Simulation summary

At the PBE level, potassium mercury tin iodide (K₂HgSnI₆) in P4/mmm shows an enthalpy of formation of -0.88 eV/atom.
At the PBEsol level, Zr₃Sn intermetallic in Fm-3m shows an enthalpy of formation of -0.28 eV/atom.